RbK2TlBr4 in P2/m
functional: HSE06
volume: 39 Å³/atom

cubic Au₄In₇Pd in P-43m
functional: GGA-PBEsol
volume: 22 Å³/atom